At the r2SCAN+rVV10 shifted to the HSE06 gap level, KCeZnSe$_{3}$ (space group Cmcm) shows a refractive index at 589 nm (along a) of 2.25, a refractive index at 589 nm (along b) of 2.13 and a refractive index at 589 nm (along c) of 2.25. At the r2SCAN+rVV10 level, TbScSb (space group P4/nmm) shows an electrons per atom (filled shells, Tb 5d) of 2.3, a band centre from the Fermi level (filled shells, Tb 5d) of -1.91 eV, an electrons per atom (filled shells, Sc 3d) of 1.9, a band centre from the Fermi level (filled shells, Sc 3d) of -1.28 eV, an electrons per atom (filled shells, Sb 5s) of 1.5 and a band centre from the Fermi level (filled shells, Sb 5s) of -9.93 eV. At the r2SCAN+rVV10 level, Rb$_{2}$AcSbTe$_{4}$ (space group P2/m) shows a field gradient Vzz (Ac) of 8.94 ×10²¹ V/m², a field gradient's asymmetry (Ac) of 0.71, a field gradient Vzz (Sb) of -2.70 ×10²¹ V/m², a field gradient's asymmetry (Sb) of 0.69, a quadrupole coupling size (Sb) of 35.4 MHz and a highest NQR line (Sb) of 9.86 MHz. At the r²SCAN level, HoPS (space group Pnma) shows an elastic constant (C44) of 47.3 GPa, an elastic constant (C55) of 48.0 GPa and an elastic constant (C66) of 51.2 GPa. According to HSE06, Li2NpTiS4 (space group P2/m) has a calculated band gap of 0.2 eV. According to r²SCAN, Mg$_{3}$IrSn$_{3}$ (space group P6$_{3}$/mmc) has an interband ε2 (0.5 eV) of 127, an interband ε2 (0.75 eV) of 58, an interband ε2 (1 eV) of 33, an interband ε2 (1.25 eV) of 30, an interband ε2 (1.5 eV) of 33 and an interband ε2 (2 eV) of 27. According to r²SCAN, Hf2Ni3IrSi4 (space group P-4m2) has a resistivity times mean free path along worst axis of 23.0 ×10⁻¹⁶ Ω m². At the HSE06 level, MnTeO4 (space group Cmmm) shows a calculated band gap of 0.0 eV.